Calculated properties

Q: What does r2SCAN give for rhombohedral LiSbO3 [R-3c]?
A: The G_VRH is 111.0 GPa, the Young's modulus (Voigt–Reuss–Hill average) is 272.4 GPa, the C11 is 311.3 GPa, the C12 is 83.01 GPa and the C13 is 106.5 GPa.